First-principles data

Nb2NaKO6 (Pm, no. 6), (001) in-plane biaxial strain of -2.25% by HSE -> calculated energy band gap 3.3 eV
HfTi2Sr3O9 (P-3m1, no. 164) by GGA-PBEsol -> C33 300.8 GPa, C44 118.1 GPa, VRH Poisson's ratio 0.248, longitudinal sound velocity vl (polycrystalline) 7.294 km s⁻¹, speed of sound (shear waves, polycrystal) 4.221 km s⁻¹, Debye temperature derived from elastic moduli 602.0 K
Hf2S3Te (P3m1, no. 156) by rev-vdW-DF2 -> enthalpy of formation -1.6 eV/atom
RhSrLiF6 (P312, no. 149) by r²SCAN-L (remark: doubtful) -> mh* (harmonic average over directions) 7.720 m_0
GaAuS2 (R-3m, no. 166) by GGA-PBEsol -> CBM effective mass 0.25 m_0
Nb4GaC2P (P-6m2) by TM -> D(E) averaged from about 0.2 eV below to about 0.2 eV above EF 0.372 states/eV per atom
SiSn (P-6m2, no. 187), (0001) in-plane biaxial strain of -0.8% by HSE -> calculated lowest direct bandgap 0.808 eV, ΔE vs. the undeformed cell 1.745 meV per atom, mean in-plane normal stress in the tension-positive convention -1.327 GPa
NaBa2CsCl6 (R3) by BLYP -> volume per atom 39 Å³ per atom
Al2Cd3MgCa6 (I4mm, no. 107) by GGA-PBEsol (remark: without LO-TO splitting) -> highest-frequency Γ mode without LO–TO splitting 221 cm⁻¹
In4GaBSb6 (C222) by r²SCAN -> volume per atom 31 Å³ per atom
AlSc3N4 (Pm-3m, no. 221), P = 6 GPa by HSE -> calculated energy band gap 1.4 eV
Ba2CaSbBr2Cl (P4/mmm), on the lattice of Sr2CaSbBr2Cl by HISS (remark: without LO-TO splitting) -> highest-frequency Γ mode without LO–TO splitting 189 cm⁻¹